Simulation summary

Compound, Symmetry, Case, Theory, Calculated bandgap energy [eV]
NiCuAl, Cmcm, +1.2% biaxial strain in the (010) plane, HSE, 0.0
InAlB2Sb2P2, Pmm2, -, M06-SX, 0.0